Calculated properties

Formula  Case  Method  Remark  Result
otherwise H-passivated Si(001)-(2×1) surface  band of the antisymmetric Ge-H stretch of GeH3 bonded to Ge (2 modes per cell) at the reacting site after the step GeH4(g) → GeH3* + H* (at the two atoms of one dimer (bare Si and bare Ge)), 2.4 nm² cell  DFT-PBEsol  the product may have lower forms  ⟨d⟩ of the stretching bonds 1.536 Å
OH-terminated amorphous SiO2 (4.1 OH nm⁻²)  band of the O-H stretch of hydrogen-bonded OH bonded to Hf and Si (one mode per cell) at the reacting site before the step O-H* + O-HfCl3* → (O)2HfCl2* + HCl (earlier: HfCl4 binds at O-H and loses Cl as HCl), 1.5 nm² cell  DFT-PBEsol  one small patch, and a learned potential made the glass  ⟨d⟩ of the stretching bonds 0.996 Å
amorphous Si2N2O with surface NH2 (1.7 nm⁻²), OH (3.4 nm⁻²) and NH (3.4 nm⁻²)  band of the antisymmetric N-H stretch of NH2 bonded to Si (2 modes per cell), 1.2 nm² cell  DFT-PBEsol  one small patch, and a learned potential made the glass  ⟨d⟩ of the stretching bonds 1.021 Å
InP(100)-(2×2), ending in P dimers with one H each  band of the P-H stretch of PH bonded to two In and P (4 modes per cell), 1.4 nm² cell  rev-vdW-DF2  -  ⟨d⟩ of the stretching bonds 1.429 Å
(0001)-oriented α-Al2O3 with a hydroxylated surface (15.3 bridging OH sites/nm²)  band of the O-H stretch of hydrogen-bonded OH bonded to two Al (one mode per cell) at the reacting site after the step O-HfCl3* + H2O → O-HfCl2(OH)* + HCl (earlier: HfCl4 binds at O-H and loses Cl as HCl), 1.4 nm² cell  DFT-PBEsol  the product may have lower forms  ⟨d⟩ of the stretching bonds 0.984 Å
(0001) face of beta-Si3N4 carrying 6.0 NH2 sites and 6.0 NH sites per nm²  band of the Si-N stretch of NH bonded to Hf and Si (mixed with the motion of the slab's own bonds; one mode per cell) at the reacting site after the step N-H* + Hf(MeCp)2Me(OMe) → N-Hf(MeCp)2(OMe)* + CH4, 1.5 nm² cell  r²SCAN+rVV10  the product may have lower forms  ⟨d⟩ of the stretching bonds 1.722 Å; Cartesian interatomic force constant along the bond 17.7 eV/Å²; assigned motion's contribution to the vibrational band 39 %
clean Si0.25Ge0.75(001)-2×1  band of the antisymmetric Si-Cl stretch of Cl bonded to Si (one mode per cell) at the reacting site after the step SiH2Cl2(g) → SiHCl2* + H* (at the two atoms of one dimer (bare Si and bare Si)), 2.5 nm² cell  DFT-PBEsol  the product may have lower forms  ⟨d⟩ of the stretching bonds 2.062 Å
hydroxylated monoclinic HfO2(001), with 7.6 bridging OH per nm²  band of the O-H stretch of hydrogen-bonded OH bonded to two Hf (3 modes per cell) at the reacting site before the step O-H* + HfCl4 → O-HfCl3* + HCl, 1.1 nm² cell  rev-vdW-DF2  -  ⟨d⟩ of the stretching bonds 0.995 Å
AlN(10-10) slab with a single H adsorbed on every top-layer N and a single OH on every top-layer Al  band of the Al-O stretch of OH bonded to Al (one mode per cell), 0.9 nm² cell  DFT-PBEsol  -  ⟨d⟩ of the stretching bonds 1.749 Å
hydroxylated monoclinic ZrO2(-111) slab carrying 4.5 bridging OH groups per square nanometer  band of the antisymmetric C-H stretch of CH3 bonded to Si (6 modes per cell) at the reacting site after the step O-H* + SiMe3(NMe2) → O-SiMe3* + HNMe2, 1.3 nm² cell  rev-vdW-DF2  the product may have lower forms  ⟨d⟩ of the stretching bonds 1.103 Å
(110)-oriented germanium with hydrogen surface termination outside the reaction site  band of the Ge-H stretch of GeH bonded to three Ge (one mode per cell) at the reacting site before the step SiH3CH3(g) → SiH2CH3* + H* (at two bonded surface atoms (bare Ge and bare Ge)), 1.4 nm² cell  DFT-PBEsol  -  ⟨d⟩ of the stretching bonds 1.558 Å
bare Co(0001)  band of the symmetric C-H stretch of CH2 bonded to C and S (one mode per cell) at the reacting site after the step EtSH → SEt* + H* (EtSH dissociates at a bond to H), 0.8 nm² cell  rev-vdW-DF2  the product may have lower forms  ⟨d⟩ of the stretching bonds 1.101 Å